{"formula": "free-standing single layer of 1T-SnSe2 with one Se atom missing", "xc": "hybrid DFT (HSE06)", "remark": "not checked against measurements", "E_form of the neutral state, Se-rich limit (μ_Se = bulk Se) [eV]": 1.42, "defect formation energy in the neutral charge state, Sn-rich limit [eV]": 0.81, "defect formation energy in the neutral charge state, Se-rich limit [eV]": 1.42}
{"formula": "Ta_Pt in free-standing monolayer 1T-PtSe2", "xc": "r²SCAN+rVV10", "remark": "a lower bound, as the guest's own compounds aren't counted; not checked against measurements", "formation energy of the neutral defect under Pt-rich conditions, with μ_Ta referenced to bcc Ta [eV]": -0.57, "formation energy of the neutral defect under Se-rich conditions, with μ_Ta referenced to bcc Ta [eV]": -1.63}
{"formula": "free-standing SnO monolayer with S at the O site", "xc": "rev-vdW-DF2", "remark": "a lower bound, as the guest's own compounds aren't counted; not checked against measurements", "formation energy E_f of the neutral defect in the Sn-rich limit, relative to alpha-S [eV]": -0.16, "formation energy E_f of the neutral defect in the O-rich limit, relative to alpha-S [eV]": 2.46}
{"formula": "freestanding 2H-phase MoS2 monolayer with one S atom replaced by N under 2% in-plane biaxial tension", "xc": "rev-vdW-DF2", "remark": "a lower bound, as the guest's own compounds aren't counted; not checked against measurements", "neutral dopant formation energy in Mo-rich conditions with N2(g) as the N reference [eV]": 0.62, "neutral dopant formation energy in S-rich conditions with N2(g) as the N reference [eV]": 1.94}